Calculated properties

compound	system	functional	remark	energy of the crystal that it was cut from relative to the bulk monoclinic (P21/c) phase [meV per cation]
substrate-free ZrO2 film with a thickness of 5 cation layers, cut parallel to the (111) plane of the polar Pca21 crystal	c-axis polarization, 5 H2O added to each side of the slab, in-plane cell area 46 Å²	r²SCAN+rVV10	not checked against measurements	34.8
free-standing HfO2 slab (parent phase: tetragonal P42/nmc, orientation: (112), cation layers: 7)	Miller indices referred to a 3.6 × 3.6 × 5.2 Å cell, clean surface	HSE06 on r²SCAN+rVV10 geometries	not checked against measurements	154.7